Calculated properties

1. triclinic HgCd₄S₄Se [P1], Cl incorporated on the S sublattice (Cl(S)) (site 4 of 4), sublattice concentration 1/16: LDA (remark: doubtful: it includes the strain energy of another functional's geometry) energy of substitution 0.06 eV
2. Sn2GeBr6 [P-31m]: r2SCAN+rVV10 cell volume per atom 32.3 Å³ per atom
3. rhombohedral ordered In₀.₅Ga₀.₅P [R3m], neutral antisite In on the Ga sublattice (In(Ga)) (site 2 of 4), 48-atom supercell: r²SCAN average outward breathing displacement of the defect's nearest neighbours 0.141 Å, largest atomic shift in the host crystal 0.155 Å
4. triclinic PtNi₈Si₃ [P1̄], pair in the middle configuration: r²SCAN DOS near EF (about ±0.4 eV) 0.679 states/eV per atom
5. Pt₂Hf₂S₃Se₅, As incorporated on the S sublattice (As(S)) (site 1 of 3) in a sheet, sublattice concentration 1/9: r²SCAN total spin magnetic moment of the cell 1 μB, highest spin moment of any atom 0.380 μB
6. rhombohedral RuScSr₂O₆ [R3̄], neutral Sr-site vacancy (V(Sr)), 30-atom simulation cell, with respect to the elemental phases: GGA-PBEsol (remark: not the ground state; doubtful) formation energy 6.97 eV
7. tetragonal Al₃Ir(100) surface [P4₂/mnm], 6.5 Å slab: GGA-PBEsol DOS near EF (about ±0.2 eV) 0.445 states/eV per atom
8. CaZnGa3, (100) film, about 8 Å thick: LDA (remark: doubtful) DOS near EF (about ±0.2 eV) 0.471 states/eV per atom
9. monoclinic ZnGd₂O₄ [C2/m], neutral O-site vacancy (V(O)) (site 3 of 4), 28-atom supercell: r²SCAN total spin magnetic moment of the cell 56 μB, highest spin moment of any atom 6.919 μB
10. BaBePH [P3m1], (11-20) surface, 9.9 Å film: rVV10+SOC calculated minimum direct band gap 1.557 eV
11. triclinic GaPS₃Se [P1]: HSE calculated energy gap 3.18 eV
12. CdGeTeO6 [P312]: GGA-PBEsol lowest zone-centre optic mode frequency (negative when imaginary) 120.8 cm⁻¹
13. monoclinic VNb₂Ta₄ [P2₁/m]: GGA-PBEsol density ρ 13.44 g cm⁻³, mean nearest-neighbour distance 2.745 Å, lattice constant a 7.048 Å, b 4.578 Å, c-axis length 7.943 Å, conventional unit-cell parameter β 112.1 °
14. rhombohedral TiZnF₆(112̄0) surface [R3̄], 13.3 Å slab: GGA-PBEsol specific surface energy 0.68 J m-2
15. A15 AlNb₃, Lu incorporated on the Nb sublattice (Lu(Nb)), 16.7% Lu doping: HSE DOS near EF (about ±0.4 eV) 0.821 states/eV per atom
16. trigonal Al₅Cu [P3̄m1], Ge incorporated on the Al sublattice (Ge(Al)) (site 3 of 3), sublattice concentration 1/20: r²SCAN lattice constant a 2.815 Å, c-axis length 13.21 Å, average distance from the impurity site to the 12 nearest atoms 2.771 Å, atomic volume change ΔΩ/Ω0 0.293 %
17. orthorhombic Ga₆Co₅Fe(001) surface [Immm], 18.1 Å slab: r²SCAN work function φ 4.91 eV
18. tetragonal CuRuNb [I4mm], Ta incorporated on the Nb sublattice (Ta(Nb)), sublattice concentration 1/9: mBEEF (remark: doubtful: it includes the strain energy of another functional's geometry) energy of substitution -0.15 eV
19. BaNiSn2 [R-3m], (11-20) surface, 6.5 Å film: HSE (remark: doubtful: it includes the strain energy of another functional's geometry) specific surface energy 0.68 J m-2
20. tetragonal GaV₄Ge [P4/mmm], As incorporated on the Ge sublattice (As(Ge)), sublattice concentration 1/4: r²SCAN lattice constant a 3.163 Å, c-axis length 8.139 Å, average distance from the impurity site to the 10 nearest atoms 2.619 Å, atomic volume change ΔΩ/Ω0 -0.078 %
21. La3Ag2Zn [P4/mmm], (110) surface, 5.3 Å film: HSE (remark: doubtful: it includes the strain energy of another functional's geometry) specific surface energy 0.85 J m-2
22. 1:2 ordered perovskite Ta₂CaBa₃O₉, S incorporated on the O sublattice (S(O)) (next to 1 Ta), 3.7% S doping: r²SCAN calculated widest band gap in the vicinity of the Fermi level 3.393 eV, calculated HOMO-LUMO energy gap ΔEHL 3.393 eV
23. monoclinic ordered AlP₀.₆As₀.₄(010) surface [Cm], 7.8 Å slab: r2SCAN+D3(BJ) (remark: doubtful: it includes the strain energy of another functional's geometry) specific surface energy 1.09 J m-2
24. Pt3SSe3Te2 [Cm], neutral Pt vacancy (next to 5 Se and 1 Te), 27-atom cell, from the pure elements: r2SCAN+D3(BJ) (remark: doubtful: the cell, or its vacuum, may be too small for this result) formation energy 2.38 eV